Calculated properties

hybrid DFT (HSE06) gives Sn on Ga's site next to a vacancy of Ga in wurtzite GaN (P63mc) (charge +1, spin 3/2, about Cs symmetry, nucleus: Ga with 4 N at 1.93 to 1.95 Å, 1.93 Å from the atom with the most spin, mean of 2 alike, the lower in isotropic coupling's size of 2 such) (remark: the ground state is unsure; the isotropic part lacks core polarization) a principal ⁶⁹Ga hyperfine value (smallest in size) of -34.3 MHz, a principal ⁶⁹Ga hyperfine value (middle in size) of -34.9 MHz and a principal ⁶⁹Ga hyperfine value (largest in size) of -35.4 MHz.